Calculated properties

gaseous Ge(hmds) (name: (bis(trimethylsilyl)amido)germanium) was studied in ωB97X-D3(BJ), where its net Hirshfeld charge on the Ge atom equals 0.17 e, its Hirshfeld charge on the bis(trimethylsilyl)amido ligand equals -0.17 e, its spin population (Hirshfeld) of the germanium atom equals 0.81 and its Hirshfeld spin population on the bis(trimethylsilyl)amido ligand equals 0.19.
Within ωB97X-D3(BJ), gaseous GeF(NH2) (name: amidofluorogermanium) is found to have a net Hirshfeld charge on the Ge atom of 0.36 e, a net Hirshfeld charge on the F atom of -0.28 e and a net charge on the amido ligand from Hirshfeld population analysis of -0.09 e.
Within ωB97X-D3(BJ), gaseous GeF2Cl2⁺ (doublet, cation of: dichlorodifluorogermane) is found to have a net Hirshfeld charge on the Ge atom of 0.75 e, a Hirshfeld charge on each F atom of -0.12 e, a Hirshfeld charge on each Cl atom of 0.25 e, a spin population (Hirshfeld) of the germanium atom of 0.01, a Hirshfeld atomic spin population of each F of 0.00 and a Hirshfeld atomic spin population of each Cl of 0.50.
Within ωB97X-D3(BJ), gaseous GeMeBr2⁻ (singlet, anion of: dibromo(methyl)germanium) is found to have a net Hirshfeld charge on the Ge atom of 0.00 e, a Hirshfeld charge of the methyl ligand of -0.24 e and a Hirshfeld charge on each Br atom of -0.38 e.